Simulation summary

Calculations on GaAl₃O₆ (Pm) (+0.8% (001) biaxial strain) with DFT (PBEsol) yield a longest O–neighbour distance in the first coordination sphere of 2.034 angstrom and a strain perpendicular to the (001) plane of -0.451 %.

Calculations on beta-TaNO (-1.5% (001) biaxial strain) with DFT (PBE) yield a longest O–neighbour distance in the first coordination sphere of 2.191 angstrom and a strain perpendicular to the (001) plane of 1.165 %.

Calculations on VMn₃O₈ (Pmmm) (+1% (010) biaxial strain) with DFT (PBE) yield a longest O–neighbour distance in the first coordination sphere of 1.958 angstrom and a strain perpendicular to the (010) plane of -0.343 %.

With DFT (r2SCAN), we obtain for Pb₃ZrSn₂O₉ (Pmm2) (+1% (001) biaxial strain) a longest O–neighbour distance in the first coordination sphere of 2.164 angstrom and a strain perpendicular to the (001) plane of -0.808 %.

With DFT (r2SCAN), we obtain for barium peroxide (Pnma) (at a pressure of 3 GPa) a longest O–neighbour distance in the first coordination sphere of 1.463 angstrom and a (V − V0)/V0 of -3.931 %.

With PBE+D3(BJ), we obtain for AsNbO₄ (Pmn2₁) a longest O–neighbour distance in the first coordination sphere of 2.053 angstrom.

With DFT (PBEsol), we obtain for Hf₂ZrTiO₈ (Pmm2) (at a pressure of 4.5 GPa) a longest O–neighbour distance in the first coordination sphere of 2.565 angstrom and a (V − V0)/V0 of -2.387 %.

With r2SCAN+D3(BJ), we obtain for α-Bi2SeO5 (Aem2) (-4.5% biaxial strain in the (100) plane) a longest O–neighbour distance in the first coordination sphere of 2.429 angstrom and a strain perpendicular to the (100) plane of 4.381 %.

With DFT (PBE), we obtain for Li₂VCrO₄ (C2/m) (uniaxial [001] strain of -1.5%) a longest O–neighbour distance in the first coordination sphere of 2.136 angstrom and a mean transverse strain ε_trans of 0.299 %.

Calculations on B-niobia (uniaxial [100] strain of -0.5%) with DFT (PBEsol) yield a longest O–neighbour distance in the first coordination sphere of 2.203 angstrom and a mean transverse strain ε_trans of 0.155 %.

Calculations on CoNi₃O₄ (P2/m) (uniaxial [100] strain of -1.5%) with DFT (PBEsol) yield a longest O–neighbour distance in the first coordination sphere of 2.073 angstrom and a mean transverse strain ε_trans of 0.579 %.

With DFT (PBEsol), we obtain for beta-GaAlO₃ (-2% (001) biaxial strain) a longest O–neighbour distance in the first coordination sphere of 2.043 angstrom and a strain perpendicular to the (001) plane of 1.299 %.